Ti2Sn [I4/mmm], (001) surface, 18.0 Å film by MACE-MPA-0 (machine-learned potential) => specific surface energy 2.26 J m-2
SnCo₂Zr₂ (110) [Cmmm], t_film = 7.4 Å by MACE-MPA-0 (machine-learned potential) => specific surface energy 1.71 J m-2
Hg2SeTe [Pmn21], (110) surface, 4.0 Å film by mBEEF (remark: doubtful: it includes the strain energy of another functional's geometry) => specific surface energy 0.13 J m-2
NbNiGe₂ (100) [P4/nmm], t_film = 11.0 Å by r²SCAN (remark: doubtful) => specific surface energy 1.96 J m-2
SnAu₃Mg₂Sr₃ (110) [Amm2], t_film = 8.2 Å by GGA-PBEsol => specific surface energy 0.84 J m-2
Ru₂HfSi₂ (100) [I4/mmm], t_film = 6.1 Å by HSE (remark: doubtful: it includes the strain energy of another functional's geometry) => specific surface energy 2.66 J m-2
Ga₂In₃Te₅ (110) [I4/mmm], t_film = 12.1 Å by PET-MAD-S 1.6 (machine-learned potential) => specific surface energy 0.20 J m-2
Pd₄Pt (110) [I4/m], t_film = 13.0 Å by GGA-PBEsol => specific surface energy 2.03 J m-2
zinc germanium nitride (112̄0) [R3m], t_film = 6.4 Å by PET-MAD-S 1.6 (machine-learned potential) => specific surface energy 1.37 J m-2
Al₂Ga₂InP₅ (100) [I4̄m2], t_film = 5.9 Å by LDA (remark: doubtful: it includes the strain energy of another functional's geometry) => specific surface energy 1.04 J m-2
Al₃Ti₄ (0001) [P6₃/m], t_film = 4.5 Å by GGA-PBEsol => specific surface energy 1.91 J m-2
Ni₈Ti (100) [I4/mmm], t_film = 3.7 Å by CHGNet 0.3.0 (machine-learned potential) => specific surface energy 1.99 J m-2
NbZr₃C₂N₂ (112̄0) [P6̄m2], t_film = 4.8 Å by GGA-PBEsol => specific surface energy 3.14 J m-2
Ba2IrO6 [Fm-3m], (110) surface, 5.7 Å film by r²SCAN => specific surface energy 0.44 J m-2
Ag₃Te₂ (001) [P4̄2₁m], t_film = 5.1 Å by GGA-PBEsol => specific surface energy 0.31 J m-2
Sn₂PtLa₂ (010) [C2/m], t_film = 4.6 Å by rev-vdW-DF2 (remark: doubtful: it includes the strain energy of another functional's geometry) => specific surface energy 1.12 J m-2
CuPt₂Ti (100) [I4/mmm], t_film = 5.8 Å by r²SCAN => specific surface energy 2.51 J m-2
SnAl₂Sr₃Ge (100) [Imm2], t_film = 8.7 Å by r²SCAN => specific surface energy 0.87 J m-2
NiTaGe (001) [Pnma], t_film = 3.6 Å by r²SCAN => specific surface energy 2.24 J m-2
PbTe₃ (100) [P4/nmm], t_film = 13.4 Å by PET-OMAD-S (machine-learned potential) => specific surface energy 0.27 J m-2
Ga₃N₂P (112̄0) [P3m1], t_film = 8.5 Å by GGA-PBEsol => specific surface energy 0.74 J m-2
BeCsF₃ (001) [P2₁2₁2₁], t_film = 12.9 Å by GGA-PBEsol => specific surface energy 0.12 J m-2
tin monosulfide (100) [I4/m], t_film = 16.6 Å by GGA-PBEsol => specific surface energy 0.10 J m-2
Pt3Cu2 [R-3m], (0001) surface, 10.8 Å film by LDA (remark: doubtful: it includes the strain energy of another functional's geometry) => specific surface energy 1.66 J m-2
GaPdMg (100) [Pnma], t_film = 5.8 Å by LDA (remark: doubtful: it includes the strain energy of another functional's geometry) => specific surface energy 1.33 J m-2
YbAu2 [I4/mmm], (110) surface, 12.9 Å film by GGA-PBEsol => specific surface energy 0.86 J m-2
ScCeSb (001) [I4/mmm], t_film = 8.1 Å by GGA-PBEsol => specific surface energy 0.82 J m-2
PtLaGeSi (110) [P2₁/m], t_film = 9.0 Å by vdW-DF3-opt2 (remark: doubtful: it includes the strain energy of another functional's geometry) => specific surface energy 1.51 J m-2
CrCo2Ge [Fm-3m], (110) surface, 6.0 Å film by HSE (remark: doubtful: it includes the strain energy of another functional's geometry) => specific surface energy 2.01 J m-2
IrPdSi2 [Pmc21], (110) surface, 9.0 Å film by HSEsol (remark: doubtful: it includes the strain energy of another functional's geometry) => specific surface energy 1.77 J m-2
PdHfSb (010) [Pnma], t_film = 4.4 Å by GGA-PBEsol => specific surface energy 1.08 J m-2
TlCu3Se2 [C2/m], (100) surface, 13.8 Å film by MACE-MPA-0 (machine-learned potential) => specific surface energy 0.32 J m-2